First-principles data

IrCoCdSi (iridium cobalt cadmium silicide) (P4mm, tetragonal), (110)-oriented surface, 8.0 Å slab; GGA-PBEsol; net spin moment 0.17 Bohr magnetons per atom
cubic ZnS(110) slab, 9.5 Å slab; r²SCAN; mean NN distance 2.287 Å; film thickness measured between the outermost atomic centers 7.882 Å; separation of the closest pair of atoms 2.251 Å